DFT results

* niobium tetrachloride in C2/m: r²SCAN+rVV10//rev-vdW-DF2 (remark: not checked against measurements) harmonic formation enthalpy at 298 K relative to solid Nb and gaseous Cl2 at 1 bar -1.601 eV per atom
* tantalum dihydride in Fm-3m: optB88-vdW//rev-vdW-DF2 (remark: not checked against measurements) harmonic formation enthalpy at 298 K relative to solid Ta and gaseous H2 at 1 bar -0.061 eV per atom